First-principles data

According to rMS-RPBEl, rhombohedral Ni<sub>3</sub>B (trinickel boride) (R-3c, No. 167) has a N(E) within ~0.2 eV of E<sub>F</sub> of 0.464 states/eV per atom.
According to DFT-PBEsol, trigonal Zn<sub>2</sub>SeTe (P3m1, No. 156) (at 1 GPa) (remark: without LO-TO splitting) has a top zone-centre optical mode of 235 cm^-1.